orthorhombic In₂GaO₄(OH) (Pmn2₁) was studied in r²SCAN, where its formation energy equals -1.76 eV per atom.